Calculated properties

Crystal & Method & Remark & E$_{th}$ (thermochemical, 0 K) [eV] \\
\hline
gas-phase dissociative ionization e⁻ + NbPhF4 → NbPhF3 + F⁺ + 2 e⁻ & r²SCAN-D4//ωB97X-D3(BJ) & not checked against measurements & 23.08 \\
gas-phase dissociative electron attachment e⁻ + As(iPr)3 → As(iPr)2 + iPr⁻ & B2GP-PLYP-D3(BJ)//ωB97X-D3(BJ) & not checked against measurements & 2.75 \\
gas-phase dissociative ionization e⁻ + Sc(SiMe3)Cl2 → Sc(SiMe3)Cl⁺ (rearranged) + Cl + 2 e⁻ & CCSD(T)//ωB97X-D3(BJ) & not checked against measurements & 11.16 \\
the gas-phase dissociative ionization e⁻ + Pt(MeCp)HMe2 → Pt(MeCp)HMe + CH3⁺ + 2 e⁻ & B2GP-PLYP-D3(BJ)//ωB97X-D3(BJ) & not checked against measurements & 12.18 \\